First-principles data

Q: What does r²SCAN give for As2Te2S (R-3m) (temperature: 600, doping: 20)?
A: The ratio of the best axis's power factor to that of a mix of grains, with electrons is 1.16.